Relaxed structures from a DFT study of a Ga vacancy near the interface of HfO2 on GaN(0001)

They can include metastable forms and reference structures, such as a clean host or a free molecule. Learned potentials proposed many of the starting structures, and made any amorphous part.

A periodic cell (Ga74H4Hf36N75O73, net moment 3 μB), relaxed in r2SCAN:
262
Lattice="11.4785 0 0 -0.4415 11.47 0 0.3635 -0.1144 23.3649" pbc="T T T"
N 6.719 0.418 0.077
N 8.949 2.601 0.076
N 5.78 3.37 0.076
N 2.566 3.969 0.101
N 10.977 4.723 0.138
N 4.896 6.373 0.103
N 1.833 7.022 0.118
N 10.249 7.871 0.091
N 0.996 10.252 0.099
N 0.568 1.585 0.177
N 7.001 8.633 0.193
N 4.166 9.343 0.205
N 8.012 5.633 0.264
N 9.328 10.924 0.322
N 3.671 0.975 0.363
Ga 4.37 4.562 0.711
Ga 0.555 8.429 0.688
Ga 8.816 9.076 0.717
Ga 8.483 0.844 0.78
Ga 10.732 2.91 0.812
Ga 7.546 3.786 0.779
Ga 1.261 5.258 0.783
Ga 9.837 6.107 0.823
Ga 5.843 10.076 0.829
Ga 2.798 10.592 0.753
Ga 5.395 1.622 0.872
Ga 2.245 2.196 0.89
Ga 6.632 6.858 0.932
Ga 3.554 7.599 0.863
Ga -0.338 11.383 0.982
N 8.469 0.762 2.749
N 4.44 4.57 2.708
N 1.358 5.309 2.744
N 0.513 8.394 2.689
N 8.885 9.134 2.72
N 2.726 10.662 2.745
N 5.379 1.536 2.805
N 2.268 2.251 2.828
N 10.677 3.001 2.784
N 7.573 3.816 2.754
N 9.779 6.101 2.779
N 6.665 6.858 2.835
N 3.575 7.615 2.802
N 5.832 9.972 2.782
N -0.375 11.412 2.879
Ga 6.713 0.267 3.427
Ga 3.608 0.97 3.406
Ga 8.901 2.535 3.408
Ga 5.793 3.335 3.396
Ga 2.696 4.055 3.396
Ga 11.088 4.8 3.409
Ga 8.018 5.591 3.429
Ga 4.879 6.338 3.415
Ga 1.8 7.102 3.37
Ga 10.229 7.894 3.38
Ga 7.133 8.663 3.406
Ga 4.057 9.404 3.373
Ga 0.982 10.135 3.419
Ga 9.308 10.911 3.409
Ga 0.503 1.746 3.46
N 5.043 6.228 5.317
N 1.617 7.051 5.291
N 4.101 9.593 5.29
N 6.714 0.239 5.372
N 3.597 0.985 5.36
N 0.495 1.758 5.403
N 8.898 2.527 5.373
N 5.804 3.297 5.353
N 2.703 4.051 5.36
N 11.091 4.806 5.376
N 8.023 5.593 5.383
N 10.215 7.888 5.355
N 7.145 8.648 5.367
N 0.946 10.161 5.378
N 9.326 10.927 5.367
Ga 8.468 0.741 6.019
Ga 5.371 1.498 5.972
Ga 2.271 2.261 5.988
Ga 10.656 3.036 6.037
Ga 7.572 3.806 5.997
Ga 4.457 4.556 6.009
Ga 1.386 5.301 6.029
Ga 9.79 6.105 6.013
Ga 6.692 6.887 6.027
Ga 0.491 8.404 6.04
Ga 8.897 9.153 6.029
Ga 5.84 9.913 6.021
Ga 2.697 10.67 6.017
Ga 11.09 11.438 6.003
N 5.383 1.487 7.914
N 2.277 2.267 7.934
N 4.486 4.557 7.943
N 11.535 -0.02 7.958
N 8.469 0.722 7.973
N 10.669 3.042 8.012
N 7.585 3.795 7.951
N 1.376 5.321 7.985
N 9.779 6.1 7.98
N 6.686 6.874 7.979
N 0.478 8.384 7.988
N 8.891 9.155 7.988
N 5.811 9.911 7.959
N 2.709 10.679 7.953
N 3.578 7.621 8.135
Ga 3.618 1.001 8.545
Ga 5.808 3.267 8.539
Ga 6.693 0.216 8.594
Ga 0.531 1.747 8.605
Ga 8.891 2.502 8.591
Ga 2.728 4.044 8.563
Ga 11.091 4.841 8.649
Ga 8.005 5.59 8.59
Ga 4.912 6.344 8.581
Ga 1.807 7.114 8.601
Ga 4.045 9.414 8.582
Ga 0.938 10.18 8.581
Ga 10.189 7.879 8.658
Ga 7.126 8.66 8.652
Ga 9.352 10.926 8.651
N 6.699 0.201 10.54
N 3.641 1.007 10.469
N 5.813 3.25 10.465
N 2.762 4.033 10.497
N 7.978 5.582 10.54
N 0.931 10.194 10.514
N 0.562 1.761 10.581
N 8.89 2.479 10.563
N 4.885 6.345 10.57
N 1.783 7.11 10.607
N 10.178 7.878 10.618
N 7.114 8.677 10.603
N 4.031 9.423 10.556
N 9.375 10.931 10.617
N 11.1 4.852 10.661
Ga 2.368 2.263 11.14
Ga 10.669 3.025 11.085
Ga 7.545 3.78 11.059
Ga 4.527 4.524 11.131
Ga 0.46 8.445 11.134
Ga 2.705 10.716 11.091
Ga 8.439 0.666 11.181
Ga 5.394 1.49 11.169
Ga 1.464 5.274 11.15
Ga 6.667 6.89 11.152
Ga 3.563 7.653 11.175
Ga 11.575 -0.024 11.269
Ga 9.697 6.115 11.31
Ga 5.767 9.941 11.279
Ga 8.874 9.157 11.364
O 10.592 2.802 12.937
O 7.509 3.67 12.927
H 8.855 9.248 12.914
O 2.495 11.032 12.871
O 5.366 1.282 12.972
O 2.505 2.387 13.033
O 4.812 4.22 12.956
O 2.067 5.259 12.96
O 6.411 6.899 12.995
O 0.617 8.631 13.008
O 0.324 0.083 13.14
O 8.302 0.607 13.104
O 9.237 6.229 13.082
O 3.387 7.867 13.073
O 5.629 9.931 13.138
Hf 8.81 2.468 13.913
Hf 1.539 7.047 13.889
Hf 0.695 1.935 13.995
Hf 6.454 5.104 14.094
Hf 3.915 0.83 14.172
Hf 5.133 8.04 14.182
Hf 1.226 10.198 14.345
Hf 3.358 4.347 14.351
O 4.708 6.035 14.619
Hf 6.876 11.084 14.639
O 11.44 5.985 14.683
Hf 9.432 6.187 15.019
O 6.815 9.004 14.975
O 8.944 4.106 15.063
O 1.874 0.809 15.165
O 1.485 3.414 15.209
O 3.082 10.449 15.17
O 10.458 1.844 15.374
O 2.419 5.919 15.432
O 7.747 1.705 15.525
O 3.979 2.538 15.462
O 1.456 8.278 15.483
O 5.561 0.394 15.551
O 7.435 6.328 15.583
O 6.033 4.099 15.781
O 11.325 10.162 15.806
O 8.547 10.726 15.87
O 4.296 8.382 16.115
O 9.695 7.943 16.232
Hf 0.697 4.954 16.331
Hf 10.709 0.18 16.678
Hf 6.006 2.227 16.703
Hf 7.832 8.842 16.653
Hf 9.367 3.141 16.914
O 9.987 5.26 16.86
Hf 4.192 10.393 16.857
Hf 2.517 2.217 17.047
Hf 2.985 7.135 17.003
O 6.239 10.176 17.127
Hf -0.004 8.594 17.185
O 4.657 5.864 17.309
O 2.428 4.355 17.371
Hf 6.684 5.464 17.424
O 0.718 6.598 17.524
O 0.842 1.199 17.555
O 7.537 3.451 17.594
O 11.39 3.601 17.612
O 3.551 0.519 17.707
O 6.897 7.51 17.911
O 2.061 8.913 17.86
O 9.798 1.433 18.047
O 4.428 2.836 18.104
O 10.645 10.208 18.202
O 6.118 0.927 18.351
O 8.207 9.585 18.661
Hf 3.831 4.739 18.799
O 8.424 5.802 18.812
O 4.433 9.837 18.847
Hf 10.401 5.627 18.862
O 3.076 6.732 19.069
O 10.411 7.66 19.121
Hf 11.528 2.262 19.196
Hf 6.386 10.576 19.157
O 2.138 2.706 19.32
O 5.871 4.856 19.253
Hf 4.32 1.156 19.622
O 10.064 3.721 19.632
Hf 7.93 7.595 19.707
Hf 2.855 8.942 19.713
Hf 9.646 10.489 19.953
O 11.396 0.576 20.326
O 2.347 10.736 20.35
O 8.358 0.177 20.43
O 6.447 8.928 20.432
O 5.707 0.063 20.741
O 5.538 2.515 20.695
O 1.358 5.122 20.701
O 1.343 7.903 20.828
O 3.898 4.711 20.954
O 9.038 8.76 21.007
O 10.063 5.904 21.069
O 3.999 7.932 21.123
Hf 6.153 4.418 21.164
O 6.901 6.466 21.17
O 11.171 9.872 21.24
O 2.957 1.494 21.34
O 11.674 2.866 21.289
O 7.927 3.424 21.267
Hf 10.837 7.841 21.298
Hf 2.14 3.351 21.427
Hf 2.628 6.445 21.401
Hf 7.085 1.343 21.495
Hf 1.442 -0.047 21.619
Hf 9.984 3.929 21.667
Hf 5.787 8.026 22.047
H 8.276 5.756 22.637
H 3.99 0.968 22.71
H 9.794 10.814 22.675

A periodic cell (Ga74H4Hf36N75O73, charge +1, net moment 4 μB), relaxed in r2SCAN:
262
Lattice="11.4785 0 0 -0.4415 11.47 0 0.3635 -0.1144 23.3649" pbc="T T T"
N 6.721 0.417 0.076
N 8.95 2.6 0.077
N 5.78 3.368 0.077
N 2.567 3.967 0.1
N 10.978 4.722 0.138
N 4.895 6.373 0.115
N 1.835 7.022 0.119
N 10.248 7.87 0.087
N 0.995 10.253 0.097
N 0.566 1.583 0.178
N 7.001 8.633 0.192
N 4.164 9.341 0.227
N 8.014 5.632 0.26
N 9.329 10.923 0.32
N 3.672 0.976 0.363
Ga 4.369 4.557 0.699
Ga 0.554 8.431 0.673
Ga 8.818 9.075 0.708
Ga 2.793 10.597 0.746
Ga 8.486 0.845 0.773
Ga 10.733 2.909 0.806
Ga 7.548 3.784 0.772
Ga 1.261 5.255 0.771
Ga 9.839 6.106 0.814
Ga 5.85 10.08 0.82
Ga 5.396 1.621 0.866
Ga 2.244 2.196 0.884
Ga 6.636 6.857 0.922
Ga 3.553 7.596 0.856
Ga -0.339 11.382 0.979
N 8.471 0.761 2.746
N 4.441 4.563 2.703
N 1.357 5.305 2.737
N 0.51 8.397 2.681
N 8.885 9.134 2.716
N 2.722 10.667 2.742
N 5.38 1.534 2.803
N 2.268 2.252 2.826
N 10.678 3 2.783
N 7.575 3.815 2.751
N 9.781 6.1 2.775
N 6.672 6.857 2.83
N 3.575 7.616 2.818
N 5.838 9.975 2.778
N -0.374 11.411 2.879
Ga 1.786 7.098 3.34
Ga 4.062 9.418 3.341
Ga 6.718 0.27 3.418
Ga 3.608 0.975 3.396
Ga 8.903 2.534 3.4
Ga 5.797 3.331 3.384
Ga 2.695 4.053 3.386
Ga 11.086 4.797 3.397
Ga 8.023 5.588 3.418
Ga 4.889 6.327 3.378
Ga 10.226 7.895 3.368
Ga 7.136 8.664 3.396
Ga 0.981 10.135 3.411
Ga 9.309 10.911 3.403
Ga 0.503 1.745 3.454
N 5.81 3.296 5.347
N 5.085 6.189 5.293
N 1.575 7.038 5.272
N 4.114 9.635 5.272
N 6.716 0.243 5.367
N 3.601 0.991 5.356
N 0.496 1.757 5.4
N 8.9 2.527 5.369
N 2.705 4.053 5.357
N 11.088 4.806 5.371
N 8.025 5.589 5.378
N 10.212 7.886 5.351
N 7.145 8.648 5.364
N 0.949 10.16 5.376
N 9.327 10.926 5.364
Ga 11.53 -0.03 6.001
Ga 8.474 0.742 6.018
Ga 5.374 1.499 5.971
Ga 2.268 2.26 5.986
Ga 10.656 3.032 6.036
Ga 7.577 3.802 5.996
Ga 4.459 4.527 6.01
Ga 1.377 5.282 6.032
Ga 9.792 6.103 6.013
Ga 6.722 6.889 6.03
Ga 0.473 8.414 6.042
Ga 8.9 9.157 6.028
Ga 5.861 9.924 6.023
Ga 2.688 10.69 6.016
N 5.384 1.486 7.911
N 2.277 2.269 7.931
N 7.586 3.796 7.948
N 4.486 4.558 7.941
N 11.537 -0.021 7.955
N 8.471 0.721 7.97
N 10.67 3.042 8.008
N 1.379 5.322 7.985
N 9.782 6.101 7.978
N 6.687 6.875 7.978
N 0.48 8.385 7.987
N 8.891 9.155 7.987
N 5.814 9.911 7.959
N 2.71 10.678 7.951
N 3.58 7.622 8.237
Ga 3.618 1.008 8.548
Ga 5.813 3.262 8.543
Ga 6.699 0.222 8.598
Ga 0.53 1.747 8.608
Ga 8.893 2.501 8.593
Ga 2.727 4.04 8.572
Ga 8.013 5.585 8.595
Ga 4.946 6.313 8.612
Ga 1.766 7.101 8.639
Ga 4.057 9.457 8.613
Ga 0.935 10.184 8.588
Ga 11.087 4.836 8.654
Ga 10.185 7.879 8.663
Ga 7.131 8.662 8.66
Ga 9.354 10.928 8.655
N 6.699 0.201 10.539
N 3.64 1.006 10.467
N 5.812 3.251 10.464
N 2.762 4.033 10.5
N 7.978 5.583 10.539
N 0.93 10.194 10.515
N 0.562 1.761 10.578
N 8.89 2.479 10.56
N 4.885 6.346 10.579
N 1.782 7.11 10.617
N 10.179 7.877 10.618
N 7.115 8.678 10.605
N 4.03 9.422 10.566
N 9.374 10.931 10.617
N 11.101 4.852 10.662
Ga 2.366 2.261 11.147
Ga 10.668 3.022 11.089
Ga 7.546 3.778 11.063
Ga 4.525 4.517 11.145
Ga 0.455 8.45 11.147
Ga 2.7 10.721 11.1
Ga 8.44 0.668 11.188
Ga 5.394 1.49 11.173
Ga 1.463 5.266 11.167
Ga 6.676 6.892 11.165
Ga 3.562 7.653 11.201
Ga 11.573 -0.021 11.275
Ga 9.698 6.114 11.315
Ga 5.773 9.944 11.291
Ga 8.877 9.159 11.369
O 10.591 2.802 12.938
O 7.51 3.668 12.925
H 8.857 9.246 12.918
O 2.493 11.033 12.874
O 5.363 1.282 12.971
O 2.502 2.387 13.032
O 4.813 4.218 12.961
O 2.073 5.264 12.963
O 6.409 6.896 12.996
O 0.617 8.631 13.012
O 0.324 0.086 13.141
O 8.3 0.609 13.105
O 9.233 6.231 13.082
O 3.386 7.869 13.08
O 5.625 9.929 13.141
Hf 8.81 2.467 13.92
Hf 1.534 7.047 13.903
Hf 0.693 1.938 14.002
Hf 6.462 5.1 14.102
Hf 3.915 0.831 14.177
Hf 5.134 8.037 14.195
Hf 3.364 4.35 14.364
Hf 1.225 10.201 14.353
O 4.712 6.034 14.622
Hf 6.876 11.087 14.648
O 11.438 5.982 14.682
Hf 9.431 6.191 15.022
O 6.816 9.005 14.972
O 8.928 4.111 15.064
O 1.876 0.811 15.166
O 1.487 3.418 15.209
O 3.082 10.448 15.17
O 10.456 1.851 15.377
O 2.42 5.923 15.438
O 7.746 1.703 15.528
O 3.978 2.539 15.463
O 1.451 8.283 15.488
O 5.559 0.396 15.552
O 7.433 6.334 15.583
O 6.028 4.1 15.785
O 11.322 10.166 15.809
O 8.547 10.725 15.871
O 4.293 8.38 16.119
O 9.696 7.944 16.231
Hf 0.697 4.954 16.335
Hf 10.705 0.182 16.682
Hf 6.005 2.226 16.709
Hf 7.833 8.84 16.653
Hf 9.364 3.144 16.918
O 9.986 5.262 16.857
Hf 4.191 10.393 16.858
Hf 2.517 2.215 17.049
Hf 2.982 7.136 17.015
O 6.239 10.178 17.122
Hf -0.005 8.596 17.188
O 4.653 5.866 17.314
O 2.428 4.354 17.371
Hf 6.682 5.465 17.424
O 0.72 6.6 17.526
O 0.838 1.204 17.554
O 7.534 3.451 17.595
O 11.388 3.61 17.62
O 3.548 0.516 17.707
O 6.896 7.51 17.911
O 2.061 8.914 17.866
O 9.795 1.437 18.049
O 4.426 2.832 18.105
O 10.645 10.21 18.204
O 6.115 0.925 18.354
O 8.207 9.582 18.659
Hf 3.831 4.733 18.797
O 8.422 5.799 18.811
O 4.433 9.838 18.847
Hf 10.4 5.622 18.862
O 3.077 6.732 19.084
O 10.405 7.657 19.12
Hf 11.524 2.262 19.195
O 5.871 4.851 19.25
Hf 6.386 10.576 19.153
O 2.139 2.704 19.321
Hf 4.313 1.147 19.624
O 10.057 3.718 19.632
Hf 7.933 7.594 19.702
Hf 2.854 8.952 19.717
Hf 9.643 10.488 19.953
O 11.391 0.577 20.327
O 2.346 10.75 20.341
O 8.355 0.174 20.426
O 6.448 8.926 20.429
O 5.704 0.057 20.742
O 5.534 2.51 20.695
O 1.351 5.124 20.698
O 1.342 7.91 20.829
O 3.897 4.711 20.954
O 9.035 8.759 21.009
O 10.061 5.901 21.069
O 3.995 7.946 21.136
Hf 6.154 4.409 21.154
O 6.897 6.465 21.171
O 11.17 9.872 21.24
O 2.955 1.496 21.347
O 11.674 2.865 21.29
O 7.926 3.417 21.267
Hf 10.834 7.841 21.29
Hf 2.14 3.352 21.42
Hf 2.627 6.446 21.384
Hf 7.083 1.338 21.488
Hf 1.437 -0.041 21.613
Hf 9.981 3.926 21.663
Hf 5.792 8.022 22.034
H 8.278 5.753 22.633
H 3.989 0.972 22.709
H 9.799 10.812 22.674

A periodic cell (Ga74H4Hf36N75O73, charge +4, net moment 1 μB), relaxed in r2SCAN:
262
Lattice="11.4785 0 0 -0.4415 11.47 0 0.3635 -0.1144 23.3649" pbc="T T T"
N 6.725 0.368 0.108
N 8.974 2.573 0.1
N 5.81 3.296 0.076
N 2.566 3.929 0.123
N 1.823 7.001 0.084
N 10.256 7.857 0.114
N 1.005 10.226 0.141
N 0.565 1.553 0.207
N 11.025 4.7 0.171
N 8.059 5.592 0.248
N 7.013 8.646 0.217
N 4.17 9.35 0.223
N 9.338 10.909 0.338
N 3.675 0.945 0.408
N 4.914 6.337 0.445
Ga 4.371 4.442 0.627
Ga 0.559 8.406 0.678
Ga 8.838 9.073 0.71
Ga 8.49 0.82 0.777
Ga 10.753 2.889 0.819
Ga 7.567 3.747 0.757
Ga 1.296 5.253 0.779
Ga 9.88 6.082 0.808
Ga 3.497 7.642 0.784
Ga 2.795 10.574 0.778
Ga 5.409 1.566 0.885
Ga 2.239 2.16 0.89
Ga 6.757 6.868 0.87
Ga 5.836 10.051 0.867
Ga -0.336 11.356 0.991
N 4.449 4.452 2.709
Ga 4.912 6.268 2.701
N 0.542 8.361 2.749
N 8.891 9.112 2.736
N 8.461 0.731 2.766
N 5.391 1.488 2.829
N 2.272 2.22 2.846
N 10.692 2.996 2.806
N 7.592 3.785 2.751
N 1.4 5.33 2.804
N 9.803 6.08 2.782
N 6.722 6.823 2.846
N 3.576 7.594 2.787
N 2.744 10.615 2.822
N 5.795 9.911 2.87
N -0.377 11.392 2.895
Ga 6.716 0.223 3.435
Ga 3.617 0.946 3.401
Ga 8.918 2.506 3.398
Ga 5.831 3.28 3.362
Ga 2.701 4.021 3.369
Ga 11.115 4.792 3.398
Ga 8.055 5.545 3.395
Ga 1.857 7.112 3.388
Ga 10.239 7.872 3.367
Ga 7.145 8.63 3.386
Ga 4.031 9.325 3.407
Ga 0.97 10.128 3.427
Ga 9.308 10.894 3.402
Ga 0.502 1.725 3.451
N 5.848 3.265 5.335
N 2.715 4.065 5.345
N 6.667 0.14 5.389
N 3.606 0.951 5.368
N 0.488 1.766 5.399
N 8.913 2.51 5.376
N 11.188 4.859 5.381
N 8.066 5.552 5.367
N 10.251 7.877 5.36
N 7.134 8.63 5.361
N 0.915 10.186 5.388
N 9.312 10.928 5.366
N 2.107 7.314 5.565
N 3.842 9.087 5.556
Ga 11.499 -0.004 6.017
Ga 8.448 0.719 6.029
Ga 5.38 1.427 5.987
Ga 2.242 2.22 5.991
Ga 10.677 3.058 6.042
Ga 7.61 3.772 6.017
Ga 9.867 6.096 6.031
Ga 8.94 9.181 6.039
Ga 2.633 10.688 6.042
Ga 4.422 4.21 6.06
Ga 1.463 5.354 6.067
Ga 7.058 6.933 6.112
Ga 0.47 8.463 6.069
Ga 5.794 9.828 6.062
N 3.293 7.897 6.159
N 3.473 7.73 7.601
N 5.371 1.509 7.911
N 2.268 2.293 7.921
N 7.585 3.804 7.947
N 4.477 4.588 7.889
N 6.673 6.887 7.946
N 11.51 0.008 7.96
N 8.45 0.729 7.972
N 10.664 3.068 8.004
N 1.375 5.354 7.988
N 9.766 6.116 7.981
N 0.445 8.422 7.991
N 8.875 9.166 7.984
N 5.783 9.916 7.966
N 2.675 10.715 7.955
Ga 4.89 6.377 8.485
Ga 6.685 0.238 8.614
Ga 3.604 1.038 8.566
Ga 0.515 1.77 8.626
Ga 8.896 2.503 8.608
Ga 5.832 3.271 8.561
Ga 2.695 4.056 8.582
Ga 8.014 5.569 8.626
Ga 1.746 7.147 8.586
Ga 4.014 9.483 8.573
Ga 0.9 10.221 8.611
Ga 11.075 4.852 8.674
Ga 10.162 7.893 8.69
Ga 7.122 8.704 8.681
Ga 9.337 10.947 8.677
N 4.838 6.403 10.432
N 6.679 0.22 10.538
N 3.627 1.031 10.468
N 5.8 3.283 10.455
N 2.75 4.056 10.482
N 7.955 5.601 10.54
N 1.792 7.143 10.53
N 4.001 9.421 10.498
N 0.911 10.218 10.519
N 0.552 1.784 10.578
N 8.88 2.495 10.56
N 10.166 7.892 10.627
N 7.102 8.7 10.594
N 9.359 10.946 10.625
N 11.088 4.877 10.661
Ga 10.659 3.043 11.106
Ga 7.537 3.791 11.082
Ga 4.51 4.566 11.102
Ga 1.454 5.304 11.146
Ga 6.637 6.915 11.122
Ga 0.453 8.467 11.139
Ga 2.687 10.737 11.09
Ga 8.422 0.683 11.205
Ga 5.378 1.518 11.179
Ga 2.353 2.284 11.162
Ga 3.541 7.678 11.185
Ga 11.558 0.002 11.293
Ga 9.679 6.134 11.336
Ga 5.743 9.96 11.279
Ga 8.864 9.176 11.387
O 10.584 2.811 12.941
O 7.499 3.678 12.93
O 4.794 4.278 12.907
O 2.048 5.3 12.933
O 6.347 6.912 12.935
H 8.83 9.249 12.931
O 2.492 11.054 12.857
O 5.359 1.326 12.967
O 2.487 2.43 13.031
O 3.369 7.873 13.043
O 0.62 8.63 12.995
O 0.321 0.102 13.146
O 8.287 0.622 13.106
O 9.196 6.233 13.089
O 5.582 9.938 13.114
Hf 8.804 2.48 13.933
Hf 1.513 7.054 13.918
Hf 0.681 1.956 14.022
Hf 6.448 5.134 14.079
Hf 3.918 0.843 14.171
Hf 5.11 8.062 14.175
Hf 3.349 4.363 14.331
Hf 1.227 10.217 14.344
O 4.697 6.049 14.611
O 11.426 5.991 14.691
Hf 6.875 11.101 14.658
O 6.804 9.02 14.945
Hf 9.422 6.194 15.033
O 8.94 4.117 15.074
O 3.089 10.445 15.144
O 1.897 0.825 15.154
O 1.479 3.433 15.219
O 10.454 1.854 15.383
O 3.98 2.569 15.436
O 2.411 5.919 15.441
O 5.551 0.412 15.541
O 7.752 1.704 15.538
O 1.448 8.297 15.491
O 7.418 6.365 15.557
O 6.041 4.116 15.757
O -0.146 10.186 15.809
O 8.546 10.726 15.867
O 4.289 8.383 16.108
O 9.694 7.957 16.229
Hf 0.685 4.968 16.354
Hf 7.823 8.84 16.628
Hf 10.692 0.182 16.688
Hf 5.999 2.244 16.694
Hf 4.185 10.398 16.841
Hf 9.355 3.146 16.928
O 9.952 5.28 16.884
Hf 2.525 2.219 17.021
Hf 2.983 7.147 17.007
O 6.239 10.192 17.098
Hf -0.006 8.611 17.173
O 4.637 5.86 17.306
O 2.395 4.349 17.405
Hf 6.674 5.47 17.394
O 0.837 1.228 17.535
O 0.708 6.62 17.537
O 7.523 3.461 17.59
O 11.367 3.636 17.649
O 3.547 0.52 17.682
O 6.906 7.504 17.9
O 2.071 8.924 17.864
O 9.803 1.439 18.064
O 4.433 2.851 18.075
O 10.642 10.206 18.212
O 6.098 0.937 18.348
O 8.198 9.579 18.654
Hf 3.817 4.732 18.792
O 4.44 9.84 18.836
Hf 10.388 5.597 18.887
O 8.398 5.77 18.879
O 3.091 6.751 19.094
Hf 6.384 10.609 19.124
Hf 11.542 2.25 19.188
O 5.869 4.858 19.215
O 10.326 7.634 19.156
O 2.22 2.616 19.335
Hf 4.282 1.163 19.598
O 10.062 3.686 19.66
Hf 7.941 7.6 19.678
Hf 2.864 8.974 19.706
Hf 9.629 10.488 19.959
O 11.387 0.573 20.328
O 2.315 10.758 20.321
O 8.342 0.175 20.428
O 6.448 8.961 20.424
O 1.393 5.059 20.566
O 5.683 0.058 20.736
O 5.527 2.511 20.675
O 1.304 7.91 20.785
O 3.928 4.731 20.981
O 9.008 8.762 21.032
Hf 6.2 4.383 21.067
O 10.111 5.863 21.117
O 6.839 6.479 21.23
O 3.986 7.934 21.174
O 0.245 2.85 21.301
O 7.948 3.384 21.273
Hf 2.58 6.441 21.29
Hf 10.807 7.844 21.288
O 11.147 9.876 21.276
O 2.969 1.467 21.407
Hf 2.186 3.327 21.4
Hf 7.054 1.312 21.495
Hf 1.422 -0.039 21.613
Hf 10.008 3.886 21.667
Hf 5.802 8.081 21.992
H 8.339 5.697 22.615
H 3.983 0.923 22.75
H 9.813 10.794 22.691
